optB88-vdW predicts that a Hf atom occupying a vanadium lattice site in Cu3Au-type VPt3 (1 in 8) has a density of states within about 0.4 eV of the Fermi level of 1.001 states/eV per atom, a spin polarisation near the Fermi level of 62.90 %, a net spin moment of the cell of 8.615 μB and a largest spin moment on one atom of 1.468 μB.

r²SCAN gives a neutral Pt-on-Bi antisite in tetragonal Pt5SiBi in P4/mmm (28-atom cell) (remark: doubtful: the average over energy may be far from the value at the Fermi level itself, and can even change the other way) a density of states within about 0.4 eV of the Fermi level of 0.453 states/eV per atom.

GGA-PBEsol predicts that orthorhombic SrCaHgAs2 in Cmc21 has a lowest optical phonon at the zone centre (negative if imaginary) of 46.82 cm⁻¹.

LDA predicts that a Ga atom occupying an In lattice site in tetragonal Mg2AgInSe4 in I-42m (1 in 5) has a computed widest gap near the Fermi level of 1.072 eV and a computed gap between filled and empty levels of 1.072 eV.